DFT results

Task: estimate the optB88-vdW result for Ru2Co [P-3m1].
Answer: net spin moment 0.2 μB per atom

Q: What does DFT-PBEsol give for monoclinic Rh₂CoRu₅Ni₄ [Cm] (remark: doubtful: it relaxed to a cell whose proportions differ from the given one's by over 8%)?
A: The net spin moment is 0.2 μB per atom.

Q: What does DFT-HSE06 give for tetragonal La₂FeAlO₆ [I4/m] (remark: not the ground state)?
A: The net spin moment is 0.5 μB per atom.

Q: What does DFT-HSE06 give for the (110) surface of Mn2AlSi [P4/mmm] (6.1 Å film)?
A: The net spin moment is 1.8 μB per atom.

Q: What does BEEF-vdW give for MnCu3In4 [I4/mmm]?
A: The net spin moment is 0.4 μB per atom.

Task: estimate the DFT-r2SCAN result for tetragonal RhCo₂Ni₂Al₅ (101) [P4/mmm] (5.6 Å thin film).
Answer: net spin moment 0.3 μB per atom

Task: estimate the DFT-HSE06 result for tetragonal Co₄PtAl₅ (110) [P4/mmm] (5.9 Å thin film) (remark: doubtful: the run may have ended in a false, metastable or unconverged electronic or spin state).
Answer: net spin moment 0.6 μB per atom

Task: estimate the EV93 result for a (110) film of Mn2Fe3Co2 (about 11 Å thick (on the ordered crystal's own axes)).
Answer: net spin moment 2.0 μB per atom

Q: What does LAK give for orthorhombic ZrFeNi₂Pd₂ [Imm2]?
A: The net spin moment is 0.6 μB per atom.

Task: estimate the DFT-PBEsol result for hexagonal FrMnBr₃ (10-10) [P6₃/mmc] (6.6 Å thin film) (remark: not the ground state).
Answer: net spin moment 1.0 μB per atom

Q: What does DFT-r2SCAN give for MnPtS4 [P2/m]?
A: The net spin moment is 0.5 μB per atom.

Task: estimate the BEEF-vdW result for a sheet of monoclinic Hf₂ZrV₂Se₁₀ [C2/m] (2 layers thick).
Answer: net spin moment 0.2 μB per atom

Q: What does r2SCAN+SOC give for orthorhombic DyNiIn₂ (001) [Cmcm] (3.7 Å thin film)?
A: The net spin moment is 1.3 μB per atom.

Task: estimate the DFT-HSE06 result for monoclinic NbCr₂Se₅S [Cm].
Answer: net spin moment 0.6 μB per atom

Q: What does DFT-PBEsol give for orthorhombic VCo₅ (100) [Cmmm] (8.7 Å thin film) (remark: doubtful)?
A: The net spin moment is 0.9 μB per atom.

Q: What does DFT-PBEsol give for the (110) surface of ZrMnRh2 [Fm-3m] (6.6 Å film)?
A: The net spin moment is 1.1 μB per atom.

Task: estimate the DFT-PBEsol result for hexagonal Co₃NiCu₂ (11-20) [P-6m2] (3.7 Å thin film).
Answer: net spin moment 1.0 μB per atom

Task: estimate the TASK result for a (001) film of Mn₄Al₃ (thickness ≈ 10 Å, indexed as {100} in the underlying cubic cell, In substituted for the outermost Al).
Answer: net spin moment 1.9 μB per atom

Q: What does DFT-r2SCAN give for MgLa2RhO6 [P21/c]?
A: The net spin moment is 0.1 μB per atom.

Q: What does r2SCAN+rVV10 give for tetragonal Ca₄Fe₄P₄C₃N [I4mm]?
A: The net spin moment is 0.3 μB per atom.

Task: estimate the DFT-r2SCAN result for monoclinic SrAgCrTe₃ (010) [P2₁/m] (8.4 Å thin film).
Answer: net spin moment 0.5 μB per atom

Q: What does DFT-r2SCAN give for tetragonal FeRhPd [P4/nmm]?
A: The net spin moment is 1.2 μB per atom.

Q: What does DFT-HSE06 give for trigonal manganese disulfide (MnS₂) [P-3m1]?
A: The net spin moment is 1.0 μB per atom.

Q: What does DFT-PBEsol give for tetragonal KNaSmNbO₅ [P4/nmm]?
A: The net spin moment is 0.6 μB per atom.